InAlPSb (R3m), neutral P vacancy, 28-atom cell; PBE (remark: doubtful); total spin magnetic moment of the cell 0.234 μ_B; maximum local spin moment 0.018 μ_B
BiSbSe2Te, Si substituting for Sb in a sheet, 1 in 7; r2SCAN (remark: doubtful); CBM depth below vacuum 4.6 eV